Computed values

FeRhAl2 (I4/mmm) by r2SCAN meta-GGA → enthalpy of formation -0.7 eV atom⁻¹
MnFe2Pd (P4mm) by r2SCAN meta-GGA → enthalpy of formation -0.1 eV atom⁻¹
LiMnN (Pmn21) by DFT-LDA → enthalpy of formation -0.7 eV atom⁻¹
Cu2Mo2O5 (P2/m) by r2SCAN meta-GGA → enthalpy of formation -1.6 eV atom⁻¹
InTiF4 (C2/c) by r2SCAN+U → enthalpy of formation -3.1 eV atom⁻¹
AgNbS2 (P6_3/mmc), NSP calculation by r2SCAN+rVV10 → enthalpy of formation -0.9 eV atom⁻¹
Sr2CoSe4 (Pc) by r2SCAN meta-GGA → enthalpy of formation -1.4 eV atom⁻¹
ScTi3N5 (Cm) by r2SCAN+rVV10 → enthalpy of formation -1.8 eV atom⁻¹
Nb2SeS2 (P2_1/c) by r2SCAN+rVV10 → enthalpy of formation -1.3 eV atom⁻¹
Ti3W5Co2 (P4/mmm) by r2SCAN meta-GGA → enthalpy of formation -0.2 eV atom⁻¹
C28H2O10N28S4 (P-1) by HSE06+D3 → enthalpy of formation 0.2 eV atom⁻¹
TaFe2As3 (C2/m) by r2SCAN+rVV10 → enthalpy of formation -0.2 eV atom⁻¹
Fe5Ga2O10 (C2) by r2SCAN+U → enthalpy of formation -1.8 eV atom⁻¹
La2NiMnO6 (P-62c) by r2SCAN+U → enthalpy of formation -2.8 eV atom⁻¹
LaYH4 (P4/nmm) by r2SCAN meta-GGA → enthalpy of formation -0.8 eV atom⁻¹
La2SnBi (Cmcm) by r2SCAN meta-GGA → enthalpy of formation -1.1 eV atom⁻¹